Calculations on Al1 Co1 (Pm-3m, #221) (in uniaxial strain normal to (110), lateral lattice held) with r2SCAN meta-GGA yield a small-strain constrained modulus of 402 GPa.